First-principles data

single adatom of Cu on Mo(110) with one quarter of its top-layer sites taken by Ga by PBEsol (remark: the same calculation in r2SCAN+rVV10 missed its lab check on metal adatoms; the added element's arrangement is assumed) => energy of adsorption from the free atom (negative for stable adsorption) -3.583 eV
single Al_ad on Si(111) with all top-layer Si atoms singly Cl-terminated by HSE06+D3(BJ)//r2SCAN+rVV10 (remark: the same calculation in r2SCAN+rVV10 missed its lab check on metal adatoms; the program warned about an electronic state; may depend on the cell and k-mesh) => energy of adsorption from the free atom (negative for stable adsorption) -1.643 eV
a single Mo adatom on Cu(100) with a quarter monolayer of Cl by PBEsol (remark: the same calculation in r2SCAN+rVV10 missed its lab check on metal adatoms; the added element's arrangement is assumed) => energy of adsorption from the free atom (negative for stable adsorption) -4.544 eV
isolated Sb adatom on clean Ta-terminated θ-TaN(0001) by r2SCAN+rVV10 (remark: not checked against measurements; the program warned about an electronic state; the slab's magnetism may be an artefact) => energy of adsorption from the free atom (negative for stable adsorption) -5.103 eV
isolated Co adatom on Co(0001) with 0.25 ML N by r2SCAN+rVV10 (remark: this method missed its lab check on metal adatoms; the added element's arrangement is assumed) => energy of adsorption from the free atom (negative for stable adsorption) -4.606 eV
individual copper adatom on the surface of monolayer 1T-PtSe2 by r2SCAN+rVV10 (remark: this method missed its lab check on metal adatoms; may depend on the cell and k-mesh) => energy of adsorption from the free atom (negative for stable adsorption) -2.131 eV
S_1 on Ni(111) by RPBE (remark: not checked against measurements) => energy of adsorption from the free atom (negative for stable adsorption) -4.764 eV
single Ir adatom on 4H-SiC(0001), with one H on each top Si atom by r2SCAN+rVV10 (remark: this method missed its lab check on metal adatoms; the adatom is metastable, as it's lower once it enters or rearranges the surface; it has partly or wholly broken a bond of the surface) => energy of adsorption from the free atom (negative for stable adsorption) -4.221 eV
Au_1 on Pd(111) by r2SCAN+rVV10 (remark: this method missed its lab check on metal adatoms; the slab's magnetism may be an artefact) => energy of adsorption from the free atom (negative for stable adsorption) -3.272 eV
Ir_1 on W(211) by r2SCAN+rVV10 (remark: this method missed its lab check on metal adatoms; the program warned about an electronic state; the slab's magnetism may be an artefact) => energy of adsorption from the free atom (negative for stable adsorption) -7.896 eV
single Ru adatom on Rh(111) covered by one pseudomorphic Ir layer by r2SCAN+rVV10 (remark: this method missed its lab check on metal adatoms; the program warned about an electronic state; functionals disagree on its spin; the slab's magnetism may be an artefact; the added element's arrangement is assumed) => energy of adsorption from the free atom (negative for stable adsorption) -5.011 eV
single Pt adatom on Pt(110)-(1×2), with missing rows by r2SCAN+rVV10 (remark: this method missed its lab check on metal adatoms; the program warned about an electronic state; the slab's magnetism may be an artefact) => energy of adsorption from the free atom (negative for stable adsorption) -5.687 eV
individual copper adatom on the surface of monolayer 1T-HfS2 by PBEsol (remark: the same calculation in r2SCAN+rVV10 missed its lab check on metal adatoms) => energy of adsorption from the free atom (negative for stable adsorption) -3.283 eV
Pt_1 on Ta(110) by PBEsol (remark: the same calculation in r2SCAN+rVV10 missed its lab check on metal adatoms) => energy of adsorption from the free atom (negative for stable adsorption) -7.696 eV
lone Cu adatom on two epitaxial Au monolayers strained to the in-plane lattice of the underlying Ru(0001) by PBEsol (remark: the same calculation in r2SCAN+rVV10 missed its lab check on metal adatoms; the added element's arrangement is assumed) => energy of adsorption from the free atom (negative for stable adsorption) -2.788 eV
Rh_1 on Ir(111) by PBEsol (remark: the same calculation in r2SCAN+rVV10 missed its lab check on metal adatoms) => energy of adsorption from the free atom (negative for stable adsorption) -5.274 eV
a single Cu adatom on bare TiN(111), ending in Ti by rev-vdW-DF2 (remark: the same calculation in r2SCAN+rVV10 missed its lab check on metal adatoms; the program warned about an electronic state) => energy of adsorption from the free atom (negative for stable adsorption) -3.582 eV
isolated Cu adatom on H-terminated Ge(100)-(2×1) (one H per dimer atom) by HSE06+D3(BJ)//r2SCAN+rVV10 (remark: the same calculation in r2SCAN+rVV10 missed its lab check on metal adatoms; the adatom is metastable, as it's lower once it enters or rearranges the surface) => energy of adsorption from the free atom (negative for stable adsorption) -1.297 eV
lone carbon adatom on monolayer MoS2 by rev-vdW-DF2 (remark: not checked against measurements; the adatom is metastable, as it's lower once it enters or rearranges the surface) => energy of adsorption from the free atom (negative for stable adsorption) -2.362 eV
isolated Pt adatom on clean β-Mo2N(001) by RPBE (remark: the same calculation in r2SCAN+rVV10 missed its lab check on metal adatoms) => energy of adsorption from the free atom (negative for stable adsorption) -5.130 eV
single F adatom on clean AlN(10-10) by r2SCAN+rVV10 (remark: not checked against measurements) => energy of adsorption from the free atom (negative for stable adsorption) -4.808 eV
individual copper adatom on the surface of monolayer 1T-SnS2 by rev-vdW-DF2 (remark: the same calculation in r2SCAN+rVV10 missed its lab check on metal adatoms) => energy of adsorption from the free atom (negative for stable adsorption) -2.930 eV